Simulation summary

- a 3-atom Ta cluster on α-cristobalite SiO2(101) with 4.9 F per nm²: r2SCAN+rVV10 (remark: this method missed its lab check; reactions weren't searched for, so a lower one may exist) energy of the surface-bond-breaking configuration relative to the lowest-energy intact configuration -2.02 eV